Calculated properties

## bare Ru(0001), reaction Ru(tmm)(CO)3 → C7H5O3Ru* + H* (by C-H scission; Ru(tmm)(CO)3 = tricarbonyl(trimethylenemethane)ruthenium) at a full inhibitor layer of butylphosphonic acid (bound by BuPO3H2 → PC4H10O3* + ½ H2; 5.7 per nm²), less one molecule per cell,, 1.57 nm² cell
r2SCAN+rVV10 results
remark: the reference layer relaxed to a lower form
Bader charge of the reacting Ru atom at the transition state: 0.14 e
Bader charge of the reacting C atom at the transition state: -0.38 e
Bader charge of the reacting H atom at the transition state: 0.01 e

## disordered RuO2 layer on Ru(0001), with 3.8 OH per nm² (a model of ruthenium's native oxide), reaction TiCl4 → TiCl3* + Cl*, 1.57 nm² cell
r2SCAN+rVV10 results
remark: a structure isn't fully relaxed; its electronic state is in doubt; one patch of a glass that a learned potential made; the reference surface relaxed to a lower form
Bader charge of the reacting Ru atom at the transition state: 1.22 e
Bader charge of the reacting Ti atom at the transition state: 2.08 e
Bader charge of the reacting Cl atom at the transition state: -0.55 e